Computed values

Calculations on AgCd$_2$CCl (Imma) (Ima2 order) with optB88-vdW (remark: doubtful: it includes the strain energy of another functional's geometry) yield a total-energy difference E − E(ordered P4mm) of -6.366 meV per atom.